Simulation summary

We ran PET-MAD-S 1.6 (machine-learned potential) on strontium iodide (SrI2) (space group Pnma, No. 62) (-0.75% uniaxial strain along [100]) and found that its energy relative to the unstrained cell is 0.176 meV/atom and its uniaxial stress, positive in tension is -0.175 GPa.
When InAlN2 (space group P3m1, No. 156) (+1.5% uniaxial strain along [0001], other dimensions held) is calculated with PBE, the energy relative to the unstrained cell is 2.813 meV/atom and the uniaxial stress, positive in tension is 4.412 GPa.